First-principles data

orthorhombic Pb5SnSe6 (space group Amm2) by rev-vdW-DF2 (remark: doubtful) -> electron effective mass 0.12 m_e